Simulation summary

CdHgS2 (R3m) | PET-OMat-S (machine-learned potential) (remark: without LO-TO splitting) | highest-frequency Γ mode without LO–TO splitting 275 1/cm